With r²SCAN, we obtain for Ir ([110] axis strained by +1.6%, remaining dimensions unchanged) an electron-phonon resistivity at 300 K of 5.1 micro-ohm cm. In the lab, unstrained Ir (ccp, Fm-3m) shows a resistivity of 4.71 μΩ cm (273 K).

Calculations on Mg3N2 [P6_3/mmc, No. 194] (-1.5% biaxial strain parallel to (0001)) with GGA-PBEsol yield a strain energy of 5.136 meV/atom and an average in-plane stress (tensile positive) of -4.500 GPa.

With r²SCAN, we obtain for ZnBeS2 [Pmn2_1, No. 31] a lowest optical-branch frequency at the BZ center (negative for an imaginary mode) of 89.42 cm⁻¹.

Calculations on ScSI [R-3m, No. 166] with optB88-vdW yield a compression modulus of 32 GPa.

With AK13, we obtain for InYSSe [R3m, No. 160] an electron effective mass m* of 0.73 mₑ.

With AM05, we obtain for TaAs [I4_1md, No. 109] a lowest optical-branch frequency at the BZ center (negative for an imaginary mode) of 126.1 cm⁻¹.

Calculations on Ga2SSe2 [Imm2] (+2% biaxial strain in the (001) plane) with GGA-PBEsol yield a theoretical energy gap of 1.19 eV.

With HSE, we obtain for GaW2C [P6_3/mmc, No. 194] (remark: without LO-TO splitting) a highest optical phonon frequency at Γ of 654 cm⁻¹.

Calculations on PtMo [P4/mmm, No. 123] with r²SCAN (remark: without LO-TO splitting) yield a highest optical phonon frequency at Γ of 188 cm⁻¹.

With rVV10, we obtain for Sc4Se3SCl4 [Fmm2, No. 42] (-2% biaxial strain parallel to (001)) (remark: without LO-TO splitting) a highest optical phonon frequency at Γ of 323 cm⁻¹.

With HSE12s, we obtain for 2H-NiBaO3 (+0.75% biaxial strain parallel to (10-10)) a theoretical smallest valence-to-conduction band gap at the same k-point of 3.505 eV.

With GGA-PBEsol, we obtain for IrPO4 [I41md] a volume of 9.4 Å3/atom.